Computed values

KB2F7 (C2) by DFT-PBE -> computed E_gap 7.7 eV
ThCoCu4 (Cmmm) by DFT-r2SCAN -> computed E_gap 0.0 eV
Os2SrRb2O7 (I4/mmm) by DFT-r2SCAN -> computed E_gap 0.7 eV
BiRb2CsF6 (R3) by DD-r²SCANH with spin-orbit coupling -> computed E_gap 8.4 eV
CdKSb (P-6m2) by HSEsol -> computed E_gap 0.6 eV
In2PtI8 (C2/m) by DFT-HSE06 -> computed E_gap 2.5 eV
SnMgAsP (I212121) by DFT-HSE06 -> computed E_gap 1.7 eV
Ge3SbI5 (P3m1) by DFT-HSE06 -> computed E_gap 1.4 eV
ScSbO4 (I-4m2) by DFT-HSE06 -> computed E_gap 4.7 eV
AlSrSi (P-6m2) by DFT-r2SCAN -> computed E_gap 0.0 eV [experiment: AlSrSi (phase not stated): band gap = 0 eV (a metal, no gap)]
Cs4Fe4O9 (P-3) by r²SCAN+rVV10 -> computed E_gap 0.8 eV
TaAlSrO5 (C2/c) by DFT-HSE06 -> computed E_gap 5.9 eV
LiLaS2 (R-3m) by r²SCAN+rVV10 -> computed E_gap 2.5 eV
V10K5O4F17 (Cmm2) by r²SCAN+U -> computed E_gap 1.3 eV
Zn3CuLuTe5 (P3m1) by DFT-HSE06 -> computed E_gap 1.3 eV
CsNbMo2S3 (P21/m) by r²SCAN+rVV10 -> computed E_gap 0.0 eV